Simulation summary

Crystal & Space group & System & Method & Result \\
\hline
W$_{2}$NbTa & No. 47 & - & PET-MAD-S 1.6 (machine-learned potential) & lowest q = 0 optical phonon frequency ν$_{opt}$ (minus sign if imaginary) 126.6 cm-1 \\
Ru$_{3}$GaC & No. 221 & - & PET-OMat-S (machine-learned potential) & lowest q = 0 optical phonon frequency ν$_{opt}$ (minus sign if imaginary) -38.18 cm-1 \\
AgCu$_{3}$Br$_{4}$ & No. 215 & - & LDA & lowest q = 0 optical phonon frequency ν$_{opt}$ (minus sign if imaginary) 20.13 cm-1 \\
NbNiSi & F-43m & - & PBE & lowest q = 0 optical phonon frequency ν$_{opt}$ (minus sign if imaginary) 250.6 cm-1 \\
Al4As3Sb & Pmm2 & -0.8% biaxial strain in the (100) plane & PBE & lowest q = 0 optical phonon frequency ν$_{opt}$ (minus sign if imaginary) 67.01 cm-1 \\
B$_{2}$PN & - & free-standing 2D crystal, in-plane strain: +3%, biaxial & WC & lowest q = 0 optical phonon frequency ν$_{opt}$ (minus sign if imaginary) 159.7 cm-1 \\
AlLiC & No. 194 & - & PBE & lowest q = 0 optical phonon frequency ν$_{opt}$ (minus sign if imaginary) -106.2 cm-1; average ε$_{∞}$ 9.747; isotropically averaged refractive index n(λ → ∞) 3.122 \\
MoSTe & R3m & -3% biaxial strain in the (0001) plane & PBE+D3(BJ) & lowest q = 0 optical phonon frequency ν$_{opt}$ (minus sign if imaginary) 161.7 cm-1 \\
Zr$_{2}$SrBaO$_{6}$ & No. 38 & - & PBE & lowest q = 0 optical phonon frequency ν$_{opt}$ (minus sign if imaginary) 13.35 cm-1 \\
Ge$_{3}$Si & No. 115 & - & Tersoff (force field) & lowest q = 0 optical phonon frequency ν$_{opt}$ (minus sign if imaginary) 169.1 cm-1 \\
AgW$_{3}$ & No. 10 & - & EAM (force field) & lowest q = 0 optical phonon frequency ν$_{opt}$ (minus sign if imaginary) 83.85 cm-1 \\
CdLi$_{3}$ & No. 225 & - & PW91 & lowest q = 0 optical phonon frequency ν$_{opt}$ (minus sign if imaginary) 171.8 cm-1 \\